According to DFT (r2SCAN), an O atom (bonded to 2 In and 2 Ga; 3.36 Å from the defect) at interstitial H (charge -1; as H on metal; nearest metals Ga at 1.5 Å, Zn at 2.6 Å, Ga at 3.0 Å, Ga at 3.0 Å and Ga at 3.1 Å) in amorphous 1:3:2 indium-gallium-zinc oxide (remark: such values missed their lab check; a learned potential made the glass; usually not the lowest form at this charge) has an oxygen-17 quadrupolar coupling C_Q of -0.56 MHz and an electric field gradient asymmetry parameter of 0.47.
According to hybrid DFT (HSE06), N-decorated O vacancy near the interface of amorphous Al$_2$O$_3$ on amorphous InGaZnO$_4$ (at a depth of 1.2 Å in amorphous Al$_2$O$_3$ from interface 1) (remark: one site in one model; includes a wider rearrangement of the stack; not checked against measurements) has a binding energy of N relative to a free N atom (positive if bound), charge state +1 before and after binding of 2.85 eV and a binding energy of N relative to a free N atom (positive if bound), charge state 0 before and after binding of 4.62 eV.
At the RPBE level, Zn solute at the Σ7(321)[$\bar{1}$11] STGB of fcc Cu (areal solute density 1/0.96 nm⁻²) (remark: only its sign in r2SCAN was checked against measurements) shows a free-surface minus interface segregation energy per solute atom (Rice-Wang, negative = embrittling), with the solute at its as-cleaved surface site of -0.06 eV.
According to r2SCAN+rVV10, a free-standing (101) film of 8 cation layers cut from polar orthorhombic (Pca21) ZrO2 (polar axis c, with 1 × (Cl⁻ added on the positive face and H⁺ added on the negative face) per 37 Å² cell) (remark: not checked against measurements) has a cation sublattice layer spacing L1–L2 (L1 at the positive face of the polarization P) of 1.641 Å, a cation sublattice layer spacing L2–L3 (L1 at the positive face of the polarization P) of 1.895 Å, a cation sublattice layer spacing L3–L4 (L1 at the positive face of the polarization P) of 1.768 Å, a cation sublattice layer spacing L4–L5 (L1 at the positive face of the polarization P) of 1.873 Å, a cation sublattice layer spacing L5–L6 (L1 at the positive face of the polarization P) of 1.787 Å and a cation sublattice layer spacing L6–L7 (L1 at the positive face of the polarization P) of 1.925 Å.
At the transition-state theory on rev-vdW-DF2//r2SCAN+rVV10 level, the reaction [C4H9S]* + SiH2(NEt2)2 → NEt2* + [C4H9S]SiH2(NEt2) (SiH2(NEt2)2 = bis(diethylamino)silane) at a full inhibitor layer of butanethiol (bound by BuSH → C4H9S* + ½ H2; 5.9 per nm²) on bare Mo(110) (1.54 nm² cell, gas at 10 Pa) (remark: not checked against measurements; a structure isn't fully relaxed; from a constrained structure, not a true saddle; with estimated vibrations) shows a log10(k/s⁻¹) from the adsorbed state at 250 °C of -60.1.
According to DD-PBE0, an O vacancy in amorphous In-Ga-Zn oxide (In:Ga:Zn = 1:3:6) (154-atom sample no. 8, Fermi level at the conduction band minimum, against ½O2) (remark: a learned potential made the glass; not checked against measurements) has a formation energy at the most stable site in charge state +2 of 3.54 eV and a formation energy at the most stable site in charge state 0 of 2.64 eV.
According to rev-vdW-DF2//r2SCAN+rVV10, the reaction O-WF5* + NH3 → O-WF4(NH2)* + HF (co-reactant's ligand exchange; following O-H* + WF6 → O-WF5* + HF; the grafted W is bonded to one O of the surface) on OH-terminated α-cristobalite SiO$_2$(101), 4.9 single SiOH/nm² (surface supercell of 1.63 nm²) (remark: not checked against measurements) has an adsorption energy of the reactant before it reacts (negative values mean binding) of -0.66 eV and an E$_{rxn}$ at the most stable site found (separated products vs. separated reactants) of 0.31 eV.
At the r2SCAN on r2SCAN+rVV10 geometries level, a Cl atom (bonded to Hf; one of 2 alike) of intact adsorbed HfCl4 on hydroxylated m-HfO$_2$($\bar{1}$11) with terminal and bridging OH coverages of 2.3 and 2.3 nm⁻² (surface coverage 0.76 nm⁻²) (remark: partly dissociated, with a bond stretched by over 18%; at best metastable, as a reacted form is lower; a bond of the surface opens) shows a ground-state q$_{Bader}$(Cl) of -0.62 e, a final-state partial charge on Cl from Bader analysis, including the charge of the core hole of 0.08 e and an increase in the adsorbate's Bader electron population with the core hole (an overestimate of the charge transfer) of 0.17.
At the LAK on r2SCAN geometries level, an O atom (bonded to 1 In, 1 Ga and 1 Zn; 3.43 Å from the defect) at an O vacancy (charge +2; the missing O was bonded to 1 In, 1 Ga and 1 Zn; nearest metals In at 2.6 Å, Zn at 2.7 Å, Zn at 2.8 Å, Ga at 2.9 Å and In at 3.1 Å) in a-InGaZnO$_4$ (cooling rate 270 K/ps) (remark: such values missed their lab check; a learned potential made the glass; includes a lasting rearrangement of the glass) shows an oxygen-17 quadrupolar coupling C_Q of 4.54 MHz.
According to DFT (r2SCAN), S on the O site ($\mathrm{S_{O}}$) in bixbyite In$_2$O$_3$ in Ia$\bar{3}$, cubic (charge 0, atom: In with 5 O at 2.10 to 2.29 Å and 1 S at 2.49 Å, 2.5 Å from the defect) has an In Bader charge q (ground state) of 1.85 e and a change in In Bader charge relative to the perfect crystal of -0.08 e.
According to RPBE on r2SCAN geometries, interstitial Mn diffusion in Ta in Im$\bar{3}$m, cubic (remark: not checked against measurements; a lower path may be missing; activation energies built on it missed their lab check) has a migration energy for three-dimensional diffusion of 0.26 eV.
At the HSE06 + Boltzmann transport with a constant mean free path level, Cu3Au-type Pt$_3$In (relaxed using the r2SCAN functional) (remark: not checked against measurements) shows a three-axis average of the transverse orbital MR at a field-mean free path product of 100 T nm of 0.74 %, a three-axis average of the transverse orbital MR at a field-mean free path product of 1000 T nm of 31 %, a longitudinal orbital MR ratio [ρ(B) − ρ(0)]/ρ(0) at Bℓ = 100 T nm, three-axis mean of 0.48 % and a longitudinal orbital MR ratio [ρ(B) − ρ(0)]/ρ(0) at Bℓ = 1000 T nm, three-axis mean of 21 %.